Simulation summary

Crystal  System  Method  Remark  Result
YSb contact to InAlAs2(001)  -  r2SCAN with HSE06 band edges  this method failed a lab check: a barrier's change between two contacts on one III–V crystal; this method failed a lab check: a barrier's change between two nitrides or other such compounds on Si or Ge  n-type SBH 0.18 eV; p-type SBH 1.18 eV
YZn12 on Ge(111)  -  r2SCAN with HSE06 band edges  this method failed its lab check  n-type SBH 0.41 eV; p-type SBH 0.24 eV
Ta contact to AlGaN2(10-10)  -  r2SCAN with HSE06 band edges  this method failed its lab check  n-type SBH 1.42 eV; p-type SBH 2.76 eV
cubic YB12(100) contact on tetragonal SrTiN2(001)  -  r2SCAN+rVV10 with HSE06 band edges  this method failed a lab check: a barrier's change between two metals on one substrate  n-type SBH -0.05 eV; p-type SBH 1.97 eV
GaAs channel with an a-Hf0.6La0.4O1.54N0.17 dielectric  -  r2SCAN with hybrid band edges  a learned potential made the glass; this method failed its lab check  conduction band offset Ec(Hf0.6La0.4O1.54N0.17) − Ec(GaAs) 1.958 eV; valence band offset Ev(GaAs) − Ev(Hf0.6La0.4O1.54N0.17) 1.652 eV
ZrPd3 contact to AlGaAs2(001)  -  r2SCAN with HSE06 band edges  this method failed its lab check  n-type SBH 1.00 eV; p-type SBH 0.74 eV
HfN contact to β-Ga2O3(100)  -  r2SCAN with HSE06 band edges  this method failed its lab check  n-type SBH 0.03 eV; p-type SBH 4.16 eV
ScPd2Ga on 6H-SiC(000-1)  -  r2SCAN with HSE06 band edges  this method failed its lab check  n-type SBH 1.50 eV; p-type SBH 1.41 eV
Im-3m W(110) on P-3m1 SnS2(0001)  -  r2SCAN+rVV10 with HSE06 band edges  this method failed a lab check: a barrier's change between two metals on one substrate  n-type SBH 0.75 eV; p-type SBH 1.53 eV
GaN channel with an a-Al0.5La0.5O1.29N0.14 dielectric  -  r2SCAN with hybrid band edges  a learned potential made the glass; this method failed a lab check: barrier for electrons  conduction band offset Ec(Al0.5La0.5O1.29N0.14) − Ec(GaN) 2.151 eV
Al_Si at the Er3Si5(11-21)/Si(001) interface  1.69×10¹⁴ cm⁻²  HSE06  another sort of site lies lower; an idealized interface; the same calculation in r2SCAN failed its lab check  electron injection barrier at the contact 0.70 eV; SBH for holes 0.45 eV
P63/mmc PtSb(10-11) on P21/c Ba3P14(010)  -  r2SCAN+rVV10 with HSE06 band edges  this method failed a lab check: a barrier's change between two metals on one substrate  n-type SBH 0.99 eV; p-type SBH 1.45 eV
NiSb2 contact to InAlP2(001)  -  r2SCAN with HSE06 band edges  this method failed its lab check  n-type SBH 1.29 eV; p-type SBH 0.95 eV
CoGa contact to Ge(111)  -  r2SCAN with HSE06 band edges  this method failed its lab check  n-type SBH 0.55 eV; p-type SBH 0.10 eV
orthorhombic IrSi(010) contact on hexagonal MoS2(0001)  -  r2SCAN+rVV10 with HSE06 band edges  this method failed a lab check: a barrier's change between two metals on one substrate  n-type SBH 0.55 eV; p-type SBH 0.89 eV
Pm-3m LaPd3(100) on Fm-3m KBr(100)  -  r2SCAN+rVV10 with HSE06 band edges  this method failed a lab check: a barrier's change between two metals on one substrate  n-type SBH 2.01 eV; p-type SBH 3.51 eV
orthorhombic Pd2B(010) contact on tetragonal CuInS2(110)  -  r2SCAN+rVV10 with HSE06 band edges  this method failed a lab check: a barrier's change between two metals on one substrate  n-type SBH 0.50 eV; p-type SBH 0.69 eV
N in place of Si at the interface of NiSi(001) on Si(001)  1.12×10¹⁴ per cm²  r2SCAN  another sort of site lies lower; a nearly equal site gives another shift; an idealized interface; this method failed its lab check  electron injection barrier at the contact 0.58 eV; SBH for holes 0.20 eV
Ta5Si3 contact to 3C-SiC(110)  -  r2SCAN with HSE06 band edges  this method failed its lab check  n-type SBH 0.37 eV; p-type SBH 1.86 eV
Fe(110)/Si2N2O(110)  -  r2SCAN+rVV10 with HSE06 band edges  -  n-type SBH 3.67 eV
interstitial Cl at the TiSi(010)/Si(110) interface  1.59×10¹⁴ cm⁻²  r2SCAN  another sort of site lies lower; a lone dopant may differ; an idealized interface; this method failed its lab check  electron injection barrier at the contact 0.40 eV; SBH for holes 0.38 eV
Cmcm NiB(110) on Fm-3m K2O(111)  -  r2SCAN+rVV10 with HSE06 band edges  this method failed a lab check: a barrier's change between two metals on one substrate  n-type SBH 2.54 eV; p-type SBH 0.68 eV
NaCl-type ThGe(100) contact on cubic K2SnCl6(100)  -  r2SCAN+rVV10 with HSE06 band edges  this method failed a lab check: a barrier's change between two metals on one substrate  n-type SBH 0.20 eV; p-type SBH 3.49 eV
AlGaAs2 channel with an a-Zr0.9Al0.1O1.95 dielectric  -  r2SCAN with hybrid band edges  a learned potential made the glass; this method failed its lab check  conduction band offset Ec(Zr0.9Al0.1O1.95) − Ec(AlGaAs2) 0.97 eV; valence band offset Ev(AlGaAs2) − Ev(Zr0.9Al0.1O1.95) 2.939 eV